| crystal | system | functional | remark | 298 K enthalpy referenced to the isolated reactants [kJ/mol] |
|---|---|---|---|---|
| ScBr2I···HI precursor complex on the gas-phase protolysis pathway to ScBrI2 + HBr | singlet | PBE0-D3(BJ)//ωB97X-D3(BJ) | not checked against measurements | -60.3 |
| MoOCl3···HCOOH precursor complex on the gas-phase protolysis pathway to MoO(HCOO)Cl2 + HCl | doublet | PW6B95-D3(BJ)//ωB97X-D3(BJ) | not checked against measurements | -82.9 |
| the reactant complex of the gas-phase ligand exchange MoH(O)2Br + AlH3 → MoH2(O)2 + AlH2Br | singlet | ωB97M-V//ωB97X-D3(BJ) | not checked against measurements | -95.5 |
| pre-reactive complex of the abstraction Hf(CH3O)4 + F → Hf(CH3O)3(HCHO) + HF in the gas phase | doublet | PW6B95-D3(BJ)//ωB97X-D3(BJ) | not checked against measurements | -225.7 |
| reactant complex of the gas-phase ligand exchange Co(tmeda)Cl2 + AlH(CH3)2 → CoH(tmeda)Cl + Al(CH3)2Cl | quartet; tmeda: tetramethylethylenediamine | r2SCAN-D4//ωB97X-D3(BJ) | not checked against measurements | -93.4 |
| pre-reaction complex of the gas-phase oxidative addition Rh(Me-amd)(CO) + PH3 → RhH(Me-amd)(PH2)(CO) | singlet; Me-amd: N,N'-dimethylacetamidinate | PW6B95-D3(BJ)//ωB97X-D3(BJ) | not checked against measurements | -171.5 |
| reactant complex of the gas-phase protolysis Ru(Me-amd)2(CO)2 + HCOOH → Ru(Me-amd)(HCOO)(CO)2 + HMe-amd | singlet; HMe-amd: N,N'-dimethylacetamidine, Me-amd: N,N'-dimethylacetamidinate | ωB97M-V//ωB97X-D3(BJ) | not checked against measurements | -47.8 |
| complex of Ti(CH3)Cl2 with SiCl4 produced in the gas-phase abstraction reaction between Ti(CH3)Cl3 and SiCl3 | doublet | PBE0-D3(BJ)//ωB97X-D3(BJ) | not checked against measurements | -67.1 |
| reactant complex of the gas-phase abstraction Rh(EtCp)(chd) + Br → Rh(cyclo[C(CHCH3)CHCHCHCH])(chd) + HBr | doublet; chd: 1,3-cyclohexadiene | r2SCAN-D4//ωB97X-D3(BJ) | not checked against measurements | -121.9 |
| the product complex of the gas-phase protolysis PtF6 + CH3OH → Pt(CH3O)F5 + HF | triplet | PW6B95-D3(BJ)//ωB97X-D3(BJ) | not checked against measurements; strong spin-orbit coupling is left out | -176.5 |
| reactant adduct in the vapor-phase ligand-exchange step WH3Cl2 + BH3 → WH4Cl + BH2Cl | doublet | r2SCAN-D4//ωB97X-D3(BJ) | not checked against measurements; a structure keeps a stray imaginary mode; strong spin-orbit coupling is left out | -161.9 |
| product complex of the gas-phase silylation Sc(Me-amd)Cp2 + Si2H6 → Sc(SiH3)Cp2 + SiH3N(C(CH3)(NCH3))(CH3) | singlet; Me-amd: N,N'-dimethylacetamidinate | r2SCAN-D4//ωB97X-D3(BJ) | not checked against measurements | 65.0 |
| product complex of the gas-phase protolysis Nb(N(CH3)2)5 + CH3OH → Nb(N(CH3)2)4(CH3O) + HN(CH3)2 | singlet | PW6B95-D3(BJ)//ωB97X-D3(BJ) | not checked against measurements | -99.7 |
| product-side complex on the gas-phase ligand-exchange pathway from MoOF4 + TiCl4 to MoOClF3 + TiCl3F | singlet | PW6B95-D3(BJ)//ωB97X-D3(BJ) | not checked against measurements | -47.3 |
| an intermediate of the gas-phase ligand exchange RhF6 + Al(C2H5)3 → Rh(C2H5)F5 + Al(C2H5)2F | quartet, whose only reacting bonds are the old Rh-F and the new Al-F, off the path | r2SCAN-D4//ωB97X-D3(BJ) | not checked against measurements | -460.4 |
| the reactant complex of the gas-phase abstraction V(N(CH3)2)4 + H → V(CH3NCH2)(N(CH3)2)3 + H2 | triplet | PW6B95-D3(BJ)//ωB97X-D3(BJ) | not checked against measurements | -1.7 |
| pre-reactive complex for the oxidative addition reaction Pt(CH3)2(CO) + SiH2Cl2 → PtH(SiHCl2)(CH3)2(CO) in the gas phase | singlet | ωB97M-V//ωB97X-D3(BJ) | not checked against measurements | -49.0 |
| exit-channel complex of the protolysis Si(NH2)(OCH3)3(g) + NH3(g) → Si(NH2)2(OCH3)2(g) + CH3OH(g) | singlet | ωB97M-V//ωB97X-D3(BJ) | not checked against measurements | 16.6 |
| the product complex of the gas-phase abstraction NiCl2 + SiCl3 → NiCl + SiCl4 | doublet | r2SCAN-D4//ωB97X-D3(BJ) | not checked against measurements | -158.0 |
| the product complex of the gas-phase abstraction MoH2Cp2 + F → MoHCp2 + HF | doublet | PW6B95-D3(BJ)//ωB97X-D3(BJ) | not checked against measurements | -317.2 |
| product complex of the gas-phase abstraction Rh(MeCp)(chd) + F → Rh(cyclo[CH2CHCHCHCHCH])(MeCp) + HF | doublet; chd: 1,3-cyclohexadiene | ωB97M-V//ωB97X-D3(BJ) | not checked against measurements | -253.5 |
| the reactant complex of the gas-phase insertion RhH(CO)4 + GeH2 → Rh(GeH3)(CO)4 | singlet | PBE0-D3(BJ)//ωB97X-D3(BJ) | not checked against measurements | -64.7 |
| pre-reactive complex in the gas-phase insertion reaction of Ta(CH3)3Cl2 with SiHCl to give Ta(SiHClCH3)(CH3)2Cl2 | singlet | PBE0-D3(BJ)//ωB97X-D3(BJ) | not checked against measurements | -88.7 |
| reactant complex of the gas-phase oxidative addition CuCp + HI → CuHCpI | singlet | PW6B95-D3(BJ)//ωB97X-D3(BJ) | not checked against measurements | -86.6 |